DFT results

At the r2SCAN+rVV10 level, SF6 adsorbed on the clean m-ZrO2(-111) surface (coverage 0.75 per nm², intact) shows a shortest bond from adsorbate F to surface Zr of 2.68 Å and a maximum adsorption-induced S–F bond length change of 0.024 Å.